| compound | symmetry | system | functional | result |
|---|---|---|---|---|
| wurtzite InN | - | -0.75% biaxial strain in the (0001) plane | GFN1-xTB (tight binding) | strain energy per atom 0.811 meV per atom; mean biaxial stress (tension positive) -1.003 GPa |
| WP2 | Cmc21 | +2.25% shear strain between [100] and [010] | DFT-PBEsol | mean density of states in a window of roughly ±0.2 eV centred on E_F 0.180 states/eV per atom; strain energy per atom 3.091 meV per atom; shear stress 3.043 GPa |